Calculated properties

Formula & System & Functional & Interatomic distance r(Ti-N) for the bond to the departing group [Å] \\
\hline
the first intermediate in the aqueous cleavage of the Ti-N bond of TiF3-NH2 (a cluster model of the oxidised surface of a nitride of Ti) by H2O2 (keeping its O-O bond) & 3 further explicit waters, etchant at 1 mol/L, a path on which the metal first binds the new group; at this point: with the bond whole and a new group other than water on the metal & B3LYP-D4/C-PCM & 2.236 \\